Calculated properties

Formula	Symmetry	Case	Functional	Electron affinity [eV]
HfO2	-	slab cut parallel to the (100) plane, about 12 Å thick, with S for the outermost O	HSE06@PBE	4.45
Ga3In2As5(100) surface	C2, #5	13.8 Å film	PBEsol	3.89